Simulation summary

crystal & theory & remark & thermochemical threshold E$_{th}$(0 K) [eV] \\
\hline
gas-phase dissociative electron attachment e⁻ + Ge(allyl)Cl3 → GeCl3⁻ + allyl & B2GP-PLYP-D3(BJ)//ωB97X-D3(BJ) & not checked against measurements & -1.06 \\